* MgO (Fm-3m, cubic), Hg_Mg center, charge -1, spin 1/2, about Oh symmetry, nucleus: Mg with 6 O at 2.10 to 2.11 Å, 5.15 Å from the atom with the most spin, mean of 24 alike: HSE06 CQ(²⁵Mg) 0.46 MHz, Voronoi atomic spin population ρ 0.001 electrons